Computed values

formula  symmetry  system  functional  result
Ca3Ti2O7  Cmc21  -  r²SCAN  volume per atom 12 Å³ per atom
CuHg2InS4  Cm  -2.4% (100) biaxial strain  N12  volume per atom 22 Å³ per atom
AlRu7  P2/m  -  r²SCAN  density of states within about 0.2 eV of the Fermi energy 1.003 states/eV per atom
Ti2Cr2CN3  Cmm2  +0.5% [001] uniaxial strain  r²SCAN  density of states within about 0.4 eV of the Fermi energy 0.302 states/eV per atom; maximum site-projected spin moment 2.580 μ_B; ΔE vs. the undeformed cell 0.339 meV/atom; σ (uniaxial, tension positive) 2.554 GPa